At the GGA-PBEsol level, Ta$_{Sc}$ in zircon scandium orthovanadate (1 in 6) (remark: doubtful) shows a substitution energy of 3.19 eV.

According to r²SCAN, Ge substituting for As (next to 4 In) in In3Ga2As2Sb3 (R3m) (1 in 8) has a substitution energy of 1.11 eV.